| formula | space group | system | functional | remark | result |
|---|---|---|---|---|---|
| cubic TiRu | Pm-3m | Si diffusion by exchange with a vacancy, Ti-substitutional, in a pair with V_Ti, rich limits at Δμi = 0 or zero vacancy formation energy, whichever is reached first, without other compounds | RPBE on r²SCAN geometries | the same calculation in r2SCAN missed its lab check; an upper bound; diffusion in real samples may be far faster | Ru-rich activation energy for diffusion via equilibrium vacancies 4.43 eV; Ti-rich activation energy for diffusion via equilibrium vacancies 5.91 eV |
| cubic AlMo₃ | Pm-3n | Sb diffusion by exchange with a vacancy, Sb on an Mo site next to an Mo vacancy, the lowest-energy complex having Sb shifted to Al's site, μ limits set by elemental references or spontaneous vacancies, other phases excluded | RPBE on r²SCAN geometries | the same calculation in r2SCAN missed its lab check; an upper bound; diffusion in real samples may be far faster | Mo-rich activation energy for diffusion via equilibrium vacancies 4.91 eV; Al-rich activation energy for diffusion via equilibrium vacancies 4.60 eV |
| TiN | Fm-3m | Rh migration by the vacancy mechanism, on Ti's site, paired with a vacancy of Ti, rich limits set by the pure elements or spontaneous vacancies, ignoring other compounds | RPBE on r²SCAN geometries | the same calculation in r2SCAN missed its lab check; diffusion in real samples may be far faster | Ti-rich activation energy for diffusion via equilibrium vacancies 4.02 eV; N-rich activation energy for diffusion via equilibrium vacancies 2.26 eV |
| tetragonal Al₃Ru₂ | I4/mmm | Y diffusion by exchange with a vacancy, Al-substitutional, in a pair with V_Al, rich limits at Δμi = 0 or zero vacancy formation energy, whichever is reached first, without other compounds | RPBE on r²SCAN geometries | the same calculation in r2SCAN missed its lab check; an upper bound; diffusion in real samples may be far faster | Ru-rich activation energy for diffusion via equilibrium vacancies 3.01 eV; Al-rich activation energy for diffusion via equilibrium vacancies 4.13 eV |
| orthorhombic TiSi | Pnma | Bi diffusion by exchange with a vacancy, replacing silicon, paired with a silicon vacancy, axes b < c < a, rich limits from the pure elements or spontaneous vacancy formation, competing compounds not considered | r2SCAN | this method missed its lab check; an upper bound; diffusion in real samples may be far faster | Ti-rich activation energy for diffusion via equilibrium vacancies 3.65 eV; Si-rich activation energy for diffusion via equilibrium vacancies 5.26 eV |
| Ti2AlN | P63/mmc | Hf migration by the vacancy mechanism, on Al's site, paired with a vacancy of Al | PBEsol on r²SCAN geometries | the same calculation in r2SCAN missed its lab check; an upper bound; diffusion in real samples may be far faster | Q with thermal equilibrium vacancies (relative to bulk Al) 3.95 eV |
| trigonal Al₃Ni₂ | P-3m1 | Ti diffusion by exchange with a vacancy, Al-substitutional, in a pair with V_Al, rich limits at Δμi = 0 or zero vacancy formation energy, whichever is reached first, without other compounds | optB86b-vdW on r²SCAN geometries | the same calculation in r2SCAN missed its lab check; an upper bound; diffusion in real samples may be far faster | Ni-rich activation energy for diffusion via equilibrium vacancies 2.47 eV; Al-rich activation energy for diffusion via equilibrium vacancies 3.49 eV |
| MoSi2 | I4/mmm | Pd migration by the vacancy mechanism, on Mo's site, paired with a vacancy of Mo, rich limits set by the pure elements or spontaneous vacancies, ignoring other compounds | r2SCAN | this method missed its lab check; may not be converged with the cell's size; an upper bound; diffusion in real samples may be far faster | Mo-rich activation energy for diffusion via equilibrium vacancies 9.96 eV; Si-rich activation energy for diffusion via equilibrium vacancies 8.55 eV |
| PtAl2 | Fm-3m | Cd migration by the vacancy mechanism, on Al's site, paired with a vacancy of Al, rich limits set by the pure elements or spontaneous vacancies, ignoring other compounds | optB86b-vdW on r²SCAN geometries | the same calculation in r2SCAN missed its lab check; diffusion in real samples may be far faster | Pt-rich activation energy for diffusion via equilibrium vacancies 1.77 eV; Al-rich activation energy for diffusion via equilibrium vacancies 3.10 eV |
| cubic HfN | Fm-3m | Ca diffusion by exchange with a vacancy, Hf-substitutional, in a pair with V_Hf, rich limits at Δμi = 0 or zero vacancy formation energy, whichever is reached first, without other compounds | RPBE on r²SCAN geometries | the same calculation in r2SCAN missed its lab check; diffusion in real samples may be far faster | Hf-rich activation energy for diffusion via equilibrium vacancies 5.14 eV; N-rich activation energy for diffusion via equilibrium vacancies 4.38 eV |
| orthorhombic Mo₂C | Pbcn | K diffusion by exchange with a vacancy, on the Mo site, paired with a V_Mo, axes a < c < b, rich limits from the pure elements or spontaneous vacancy formation, competing phases ignored | RPBE on r²SCAN geometries | the same calculation in r2SCAN missed its lab check; diffusion in real samples may be far faster | Mo-rich activation energy for diffusion via equilibrium vacancies 4.54 eV; C-rich activation energy for diffusion via equilibrium vacancies 4.26 eV |
| hexagonal AlTa₂C | P6₃/mmc | Mg diffusion by exchange with a vacancy, substitutional on the Al site, paired with V_Al | r2SCAN | this method missed its lab check; diffusion in real samples may be far faster | Q with thermal equilibrium vacancies (relative to bulk Al) 3.88 eV |
| ZrN | Fm-3m | Ca migration by the vacancy mechanism, on Zr's site, paired with a vacancy of Zr, rich limits set by the pure elements or spontaneous vacancies, ignoring other compounds | r2SCAN | this method missed its lab check; diffusion in real samples may be far faster | Zr-rich activation energy for diffusion via equilibrium vacancies 6.66 eV; N-rich activation energy for diffusion via equilibrium vacancies 4.44 eV |
| NbSi2 | P6222 | Nb migration by the vacancy mechanism, self-diffusion, rich limits set by the pure elements or spontaneous vacancies, ignoring other compounds | r2SCAN | this method missed its lab check; an upper bound; diffusion in real samples may be far faster | Nb-rich activation energy for diffusion via equilibrium vacancies 8.69 eV; Si-rich activation energy for diffusion via equilibrium vacancies 7.08 eV |
| TaSi2 | P6222 | Y migration by the vacancy mechanism, on Ta's site, paired with a vacancy of Ta, rich limits set by the pure elements or spontaneous vacancies, ignoring other compounds | optB86b-vdW on r²SCAN geometries | the same calculation in r2SCAN missed its lab check; an upper bound; diffusion in real samples may be far faster | Ta-rich activation energy for diffusion via equilibrium vacancies 8.45 eV; Si-rich activation energy for diffusion via equilibrium vacancies 7.09 eV |
| hexagonal TiB₂ | P6/mmm | Pt diffusion by exchange with a vacancy, Ti-substitutional, in a pair with V_Ti, rich limits at Δμi = 0 or zero vacancy formation energy, whichever is reached first, without other compounds | RPBE on r²SCAN geometries | the same calculation in r2SCAN missed its lab check; may not be converged with the cell's size; diffusion in real samples may be far faster | Ti-rich activation energy for diffusion via equilibrium vacancies 9.31 eV; B-rich activation energy for diffusion via equilibrium vacancies 6.21 eV |